{"formula": "In1 Sc1", "sg": "P4/mmm, No. 123", "xc": "PBEsol", "largest phonon-limited transport spin polarisation along any direction [%]": 0.00, "abs(mean current spin polarization), e–ph scattering only [%]": 0.00, "ρph(300 K) along the most conductive axis [μΩ cm]": 21.54}
{"formula": "FeCo6Al5", "sg": "Cmmm", "xc": "PBEsol", "largest phonon-limited transport spin polarisation along any direction [%]": 0.00, "abs(mean current spin polarization), e–ph scattering only [%]": 0.00, "ρph(300 K) along the most conductive axis [μΩ cm]": 21.77}